First-principles data

| formula | symmetry | method | remark | hole mass (harmonic mean over directions) [m_e] |
|---|---|---|---|---|
| Zr₃Sn₃N₈ | R3, #146 | GGA-PBEsol | doubtful | 3.764 |